DFT results

Calculations on KCl2 (potassium chloride) (C2/m) with r²SCAN yield a formation energy per atom of -1.54 eV atom⁻¹.
Calculations on La2RhIrGe2 (lanthanum rhodium iridium germanide) (P-4m2) with r²SCAN yield a formation energy per atom of -0.90 eV atom⁻¹.
With r²SCAN, we obtain for intermetallic Hf2Ga (I4/mcm) a formation energy per atom of -0.47 eV atom⁻¹.
With r²SCAN, we obtain for CuVO3 (copper vanadium oxide) (Cmcm) a formation energy per atom of -1.85 eV atom⁻¹.